Computed values

1. Ni<sub>5</sub>Pt<sub>2</sub> (space group C2/m, #12): MACE-MPA-0 (machine-learned potential) lowest optical phonon at the zone centre (negative if imaginary) 94.96 cm⁻¹
2. GaHf<sub>2</sub>N (space group R3m, #160): PBEsol lowest optical phonon at the zone centre (negative if imaginary) 106.0 cm⁻¹
3. NiTaO4 (space group I41md): PBEsol lowest optical phonon at the zone centre (negative if imaginary) 101.5 cm⁻¹
4. Zn4SSe2Te (space group R3m): MACE-MPA-0 (machine-learned potential) lowest optical phonon at the zone centre (negative if imaginary) 35.62 cm⁻¹
5. OSc<sub>6</sub>Sn<sub>2</sub> (space group Fm-3m, #225): PBEsol lowest optical phonon at the zone centre (negative if imaginary) 101.7 cm⁻¹
6. Au<sub>3</sub>GaSn (space group P2<sub>1</sub>/m, #11): MACE-MPA-0 (machine-learned potential) lowest optical phonon at the zone centre (negative if imaginary) 26.07 cm⁻¹
7. HfNbS<sub>2</sub>Te<sub>2</sub> (space group P2/m, #10): rVV10 lowest optical phonon at the zone centre (negative if imaginary) 76.22 cm⁻¹
8. MgZrSb2 (space group P-3m1): PET-OMat-S (machine-learned potential) lowest optical phonon at the zone centre (negative if imaginary) 113.2 cm⁻¹
9. CoNi<sub>2</sub>Te<sub>2</sub> (space group Ibam, #72): PBEsol lowest optical phonon at the zone centre (negative if imaginary) 16.51 cm⁻¹
10. Pd<sub>4</sub>RhY<sub>5</sub> (space group P4/mmm, #123): PET-OMat-S (machine-learned potential) lowest optical phonon at the zone centre (negative if imaginary) 36.47 cm⁻¹
11. CoNi<sub>2</sub>Pd (space group I-4m2, #119): PBEsol lowest optical phonon at the zone centre (negative if imaginary) 166.2 cm⁻¹
12. BaSe<sub>3</sub>Si (space group C2/m, #12): PBEsol lowest optical phonon at the zone centre (negative if imaginary) 33.42 cm⁻¹